Calculated properties

compound  space group  functional  volume per atom [Å^3/atom]
CoCuSnBi  P3m1, trigonal  r2SCAN meta-GGA  18.7
Pd$_8$GaGe$_2$  Immm, orthorhombic  DFT (PBEsol)  14.7
MoSi2-type OsAl$_2$  -  rSCAN  13.8
Sc4Pt3Sn  Pmm2  TM  19.3
HgZnS$_2$  Pmc2$_1$, orthorhombic  DFT (PBEsol)  22.0
CdHg6SeTe4S2  Cm  CAM-B3LYP  31.7
AgGa$_2$AsSeS  C222$_1$, orthorhombic  DFT (PBEsol)  22.7
Hg$_2$MgZnSe$_4$  I$\bar{4}$, tetragonal  r2SCAN meta-GGA  26.9
Sr$_4$ZnCdO$_6$  C2/m, monoclinic  DFT (PBEsol)  15.4
Al3InO4  Amm2  SG4  14.0
ThTlTe$_2$Br  P2$_1$/m, monoclinic  DFT (PBEsol)  38.1
Zr2RuRh  Amm2  BLYP  18.9